formula; space group; system; method; theoretical band gap [eV]
intermetallic TiTaW; P3m1, #156; (11-20) surface plane, 4.5 Å thick; HSE12s; 0.00
magnesium mercury zinc telluride MgHgZnTe3; Cm, #8; (010) surface plane, 8.9 Å thick; PBEsol+D3; 1.53
intermetallic BaRhCu2; -; (11-20) slab, film thickness ~8 Å, plane indexed on the ordered lattice, Pd replacing the outermost Cu atoms; HSE; 0.00
intermetallic Sc2GaSn3; -; (001) slab, film thickness ~8 Å, plane indexed on the ordered lattice, Zn replacing the outermost Sn atoms; HISS+SOC; 0.00
La5YP2As4; C2/m, #12; -; HSE; 0.00
intermetallic Mg3Zr4; P63/m, #176; (0001) surface plane, 7.5 Å thick; HSE; 0.00
intermetallic Li2NiIn; F-43m, #216; (110) surface plane, 8.7 Å thick; GGA-PBEsol; 0.00
intermetallic Pd2Au7; P-31m, #162; -; LDA; 0.00